First-principles data

Formula & Symmetry & Theory & Largest principal effective mass of holes [m_0] & Splitting between the top two valence bands at the VBM [eV] & Minimum interband spacing to the next-higher band over near-edge electron states [eV] & Minimum VB1–VB2 splitting over states near the VBM [eV] \\
\hline
SrCdSn$_{2}$O$_{6}$ & R3 & DFT (r2SCAN) & 10.94 & 0.28 & 4.24 & 0.06 \\
spinel Al$_{2}$CdO$_{4}$ & - & DFT (r2SCAN) & 1.54 & 0.07 & 4.01 & 0.00 \\